Calculated properties

gaseous MoCpMe(CO), name: carbonyl(cyclopentadienyl)(methyl)molybdenum by r2SCAN-D4//ωB97X-D3(BJ) (remark: not checked against measurements; a ground state's spin is unsure) → vertical ionization energy 6.99 eV, adiabatic ionization energy 6.29 eV, vertical electron affinity 1.01 eV, adiabatic electron affinity 1.23 eV
substitutional Mo on Ti sites at the (011) twin boundary in C54 TiSi2, 0.88 solute atoms per nm², axes named a < b < c by DFT-PBEsol (remark: not checked against measurements; the solute's site lies off the boundary plane) → segregation energy from the same sort of site in bulk TiSi2 (negative if bound) (most stable site) 0.07 eV